Simulation summary

Task: estimate the DFT (r2SCAN) result for Ta₂RuSi₂ (tantalum ruthenium silicide) in P4/mbm.
Answer: imaginary part of the interband dielectric function at 0.5 eV 13, imaginary part of the interband dielectric function at 0.75 eV 32, imaginary part of the interband dielectric function at 1 eV 32, imaginary part of the interband dielectric function at 1.25 eV 21, imaginary part of the interband dielectric function at 1.5 eV 21 and imaginary part of the interband dielectric function at 2 eV 24

Task: estimate the DFT (r2SCAN) result for the Sc-Pd-Au compound ScPd₂Au in P4/mmm.
Answer: imaginary part of the interband dielectric function at 0.5 eV 2.7, imaginary part of the interband dielectric function at 0.75 eV 8.0, imaginary part of the interband dielectric function at 1 eV 20, imaginary part of the interband dielectric function at 1.25 eV 28, imaginary part of the interband dielectric function at 1.5 eV 38 and imaginary part of the interband dielectric function at 2 eV 37

Task: estimate the DFT (r2SCAN) result for the Zr-Pd-Cu-Al compound ZrPdCuAl in P3̄m1.
Answer: imaginary part of the interband dielectric function at 3 eV 17 and imaginary part of the interband dielectric function at 5 eV 8.9

Q: What does DFT (r2SCAN) give for MoMn₂B₄ (molybdenum manganese boride) in Immm?
A: The imaginary part of the interband dielectric function at 0.5 eV is 48, the imaginary part of the interband dielectric function at 0.75 eV is 36, the imaginary part of the interband dielectric function at 1 eV is 32, the imaginary part of the interband dielectric function at 1.25 eV is 29, the imaginary part of the interband dielectric function at 1.5 eV is 27 and the imaginary part of the interband dielectric function at 2 eV is 22.

Q: What does DFT (r2SCAN) give for HfGa₂Ge (hafnium gallium germanide) in I4/mmm?
A: The imaginary part of the interband dielectric function at 0.5 eV is 50, the imaginary part of the interband dielectric function at 0.75 eV is 42, the imaginary part of the interband dielectric function at 1 eV is 29, the imaginary part of the interband dielectric function at 1.25 eV is 29, the imaginary part of the interband dielectric function at 1.5 eV is 32 and the imaginary part of the interband dielectric function at 2 eV is 35.

Q: What does DFT (r2SCAN) give for the Y-Ni-Tl compound YNi₂Tl in Pmma?
A: The imaginary part of the interband dielectric function at 3 eV is 13 and the imaginary part of the interband dielectric function at 5 eV is 6.4.

Task: estimate the DFT (r2SCAN) result for the Ca-Pd-Au-Al compound Ca₂Pd₃AuAl₄ in P4̄m2.
Answer: imaginary part of the interband dielectric function at 0.5 eV 129, imaginary part of the interband dielectric function at 0.75 eV 66, imaginary part of the interband dielectric function at 1 eV 37, imaginary part of the interband dielectric function at 1.25 eV 21, imaginary part of the interband dielectric function at 1.5 eV 15 and imaginary part of the interband dielectric function at 2 eV 9.5

Task: estimate the DFT (r2SCAN) result for monoclinic Ni₃Se₄.
Answer: imaginary part of the interband dielectric function at 3 eV 7.4 and imaginary part of the interband dielectric function at 5 eV 5.1

Q: What does DFT (r2SCAN) give for the La-Mg-Ag compound La₃Mg₉Ag₂ in Immm?
A: The imaginary part of the interband dielectric function at 0.5 eV is 106, the imaginary part of the interband dielectric function at 0.75 eV is 68, the imaginary part of the interband dielectric function at 1 eV is 44, the imaginary part of the interband dielectric function at 1.25 eV is 29, the imaginary part of the interband dielectric function at 1.5 eV is 21 and the imaginary part of the interband dielectric function at 2 eV is 15.

Q: What does DFT (r2SCAN) give for the Mg-Ni-Sn compound Mg₂Ni₃Sn₂ in R3m?
A: The imaginary part of the interband dielectric function at 3 eV is 16 and the imaginary part of the interband dielectric function at 5 eV is 8.5.

Q: What does r2SCAN+rVV10 give for La5Sb4S in I4/m?
A: The imaginary part of the interband dielectric function at 3 eV is 9.9 and the imaginary part of the interband dielectric function at 5 eV is 8.2.

Q: What does DFT (r2SCAN) give for PtAl4B in I41/amd?
A: The imaginary part of the interband dielectric function at 3 eV is 19 and the imaginary part of the interband dielectric function at 5 eV is 11.

Q: What does DFT (r2SCAN) give for the Ba-La-Ag compound BaLaAg₂ in P2₁/m?
A: The imaginary part of the interband dielectric function at 0.5 eV is 47, the imaginary part of the interband dielectric function at 0.75 eV is 43, the imaginary part of the interband dielectric function at 1 eV is 36, the imaginary part of the interband dielectric function at 1.25 eV is 24, the imaginary part of the interband dielectric function at 1.5 eV is 17 and the imaginary part of the interband dielectric function at 2 eV is 11.

Q: What does DFT (r2SCAN) give for ScPdCuSi₂ (scandium palladium copper silicide) in I4̄m2?
A: The imaginary part of the interband dielectric function at 0.5 eV is 26, the imaginary part of the interband dielectric function at 0.75 eV is 38, the imaginary part of the interband dielectric function at 1 eV is 26, the imaginary part of the interband dielectric function at 1.25 eV is 20, the imaginary part of the interband dielectric function at 1.5 eV is 14 and the imaginary part of the interband dielectric function at 2 eV is 15.

Q: What does DFT (r2SCAN) give for the Mg-Ga-Al compound Mg₅GaAl₂ in Cmcm?
A: The imaginary part of the interband dielectric function at 3 eV is 4.9 and the imaginary part of the interband dielectric function at 5 eV is 1.0.

Q: What does DFT (r2SCAN) give for the Pu-Ru compound Pu₅Ru₃ in I4/mcm?
A: The imaginary part of the interband dielectric function at 0.5 eV is 99, the imaginary part of the interband dielectric function at 0.75 eV is 63, the imaginary part of the interband dielectric function at 1 eV is 51, the imaginary part of the interband dielectric function at 1.25 eV is 47, the imaginary part of the interband dielectric function at 1.5 eV is 43 and the imaginary part of the interband dielectric function at 2 eV is 30.

Q: What does DFT (r2SCAN) give for the Ca-Mg-Zn compound CaMg₂Zn₁₀ in Fmmm?
A: The imaginary part of the interband dielectric function at 3 eV is 10 and the imaginary part of the interband dielectric function at 5 eV is 2.9.

Task: estimate the DFT (r2SCAN) result for Ba3Mg9Ag2 in Immm.
Answer: imaginary part of the interband dielectric function at 0.5 eV 94, imaginary part of the interband dielectric function at 0.75 eV 70, imaginary part of the interband dielectric function at 1 eV 35, imaginary part of the interband dielectric function at 1.25 eV 24, imaginary part of the interband dielectric function at 1.5 eV 17 and imaginary part of the interband dielectric function at 2 eV 9.7

Task: estimate the DFT (r2SCAN) result for the Sc-Cu-Ga compound Sc₄Cu₂Ga₅ in P2/m.
Answer: imaginary part of the interband dielectric function at 3 eV 14 and imaginary part of the interband dielectric function at 5 eV 9.7

Q: What does DFT (r2SCAN) give for the Ta-Mo-Pt compound Ta₂MoPt in P4/mmm?
A: The imaginary part of the interband dielectric function at 3 eV is 19 and the imaginary part of the interband dielectric function at 5 eV is 12.

Q: What does DFT (r2SCAN) give for Pd₇ZnSb₂ (palladium zinc antimonide) in I4/mmm?
A: The imaginary part of the interband dielectric function at 0.5 eV is 59, the imaginary part of the interband dielectric function at 0.75 eV is 31, the imaginary part of the interband dielectric function at 1 eV is 22, the imaginary part of the interband dielectric function at 1.25 eV is 25, the imaginary part of the interband dielectric function at 1.5 eV is 28 and the imaginary part of the interband dielectric function at 2 eV is 18.

Task: estimate the DFT (r2SCAN) result for the Mg-Ga-Al compound Mg₂Ga₄Al in I4/mmm.
Answer: imaginary part of the interband dielectric function at 3 eV 22 and imaginary part of the interband dielectric function at 5 eV 3.4

Q: What does DFT (r2SCAN) give for the Zr-Pd-Bi compound Zr₅PdBi₃ in P6₃/mcm?
A: The imaginary part of the interband dielectric function at 0.5 eV is 63, the imaginary part of the interband dielectric function at 0.75 eV is 43, the imaginary part of the interband dielectric function at 1 eV is 34, the imaginary part of the interband dielectric function at 1.25 eV is 25, the imaginary part of the interband dielectric function at 1.5 eV is 22 and the imaginary part of the interband dielectric function at 2 eV is 18.

Task: estimate the DFT (r2SCAN) result for the Sc-Ni-Ru-Zn compound ScNiRuZn in F4̄3m.
Answer: imaginary part of the interband dielectric function at 3 eV 17 and imaginary part of the interband dielectric function at 5 eV 8.5